DFT results

## IrO2 in P42/mnm, +2% biaxial strain in the (110) plane
MS2 results
theoretical band gap: 0.00 eV
experimental value: unstrained IrO2 (rutile, P42/mnm): band gap = 0 eV (metallic, no gap)

## GaB3N2P2 in No. 44, under biaxial strain of +1.6% in the (010) plane
MACE-MPA-0+D3(BJ) (machine-learned potential) results
energy relative to the unstrained cell: 9.790 meV/atom
mean in-plane stress, positive in tension: 7.580 GPa

## Ba4HfO6 in No. 167, under biaxial strain of +0.5% in the (0001) plane
DFT (PBE) results
lattice constant a: 10.50 Å
lattice constant c: 12.90 Å
density: 6.659 g/cm³
mean distance to the nearest neighbour: 2.370 Å
shortest distance from O to its first shell of neighbours: 2.134 Å
longest distance from O to its first shell of neighbours: 2.134 Å

## ordered InP0.75As0.25 in No. 38
SevenNet-l3i5 (machine-learned potential) results
remark: without LO-TO splitting
highest zone-center phonon frequency: 322 cm-1

## hafnium germanate (HfGeO4) in No. 115
MACE-MPA-0 (machine-learned potential) results
remark: without LO-TO splitting
highest zone-center phonon frequency: 708 cm-1

## SnSi2CGe2 in No. 44
SevenNet-l3i5 (machine-learned potential) results
volume: 19.6 Å³/atom

## Ir2PtNiSi4 in No. 6, under biaxial strain of -3% in the (100) plane
AM05 results
volume: 13.3 Å³/atom

## CeZnCuO4 in No. 107
LDA+U results
density of states within about 0.2 eV of the Fermi level: 0.158 states/eV per atom

## TiWO5 in Amm2
PET-OMAD-S (machine-learned potential) results
volume: 12.9 Å³/atom

## MgCdHg3Te5 in No. 44
PET-OMat-S (machine-learned potential) results
formation energy: -0.36 eV/atom

## Hf2Zr2SnSe10 in No. 166
MACE-MPA-0 (machine-learned potential) results
remark: doubtful: it relaxed to a cell whose proportions differ from the given one's by over 8%
volume: 23.0 Å³/atom

## Ti4InAlC2 in P-6m2
DFT (PBE) results
volume: 14.6 Å³/atom

## HfTa2Nb2C5 in No. 2, ordered C2/m structure
DFT (PBEsol) results
density: 11.67 g/cm³
mean distance to the nearest neighbour: 2.223 Å

## YScGaN3 in No. 107
DFT (PBE) results
hole mass (harmonic mean over directions): 0.414 m_e

## indium(II) sulfide (InS), freestanding sheet, uniaxial strain εyy = +3.2%, y in-plane and ⊥ shortest lattice vector
DFT (LDA) results
remark: doubtful
hole mass (harmonic mean over directions): 3.437 m_e

## Ga2AlN3 in No. 156
MACE-MPA-0+D3(BJ) (machine-learned potential) results
elastic constant C44: 88.72 GPa